DFT results

When Sn3Co12Cr in P4/mmm is calculated with r²SCAN (remark: doubtful: it includes the strain energy of another functional's geometry), the E_f is 0.23 eV per atom. We ran GGA-PBEsol on chalcopyrite copper gallium disulfide and found that its E_f is -0.62 eV per atom. We ran MACE-MPA-0 (machine-learned potential) on ZnHgCdTe3 in P3m1 and found that its E_f is -0.38 eV per atom. We ran GGA-PBEsol on ordered Mg0.25Cd0.25Hg0.5Se in P3m1 (ordered P3m1 structure with 10% unlike-atom pairs) and found that its E_f is -0.54 eV per atom. We ran r²SCAN on Ga6Ti5 in Cmmm and found that its E_f is -0.46 eV per atom. When MgSn4N5 in Immm is calculated with r²SCAN, the E_f is 0.25 eV per atom. We ran DFT-LDA on TaCu3S3Te in R3m and found that its E_f is -0.59 eV per atom. When Al3Sr3Si2SbO14 in P321 is calculated with GGA-PBEsol, the E_f is -2.94 eV per atom. We ran rev-vdW-DF2 on NbTl3P2Cl2 in Fmm2 and found that its E_f is -0.44 eV per atom. When GeSc2S4 in I-4m2 is calculated with GGA-PBEsol, the E_f is -1.40 eV per atom. When AuCuAgI2Br2 in Ama2 is calculated with r²SCAN, the E_f is -0.32 eV per atom. We ran HSE on Ir4Ti3Mg in R-3m and found that its E_f is -0.92 eV per atom. When PbGeAs2 in I-42d is calculated with r²SCAN, the E_f is 0.05 eV per atom. When YRuO3 in Pnma is calculated with GGA-PBEsol, the E_f is -2.30 eV per atom. When GaZn2AuCa in I4mm is calculated with PBEsol+D3(BJ), the E_f is -0.42 eV per atom. When Mg2Cd3S4Se in I-4m2 is calculated with AM05, the E_f is -0.89 eV per atom.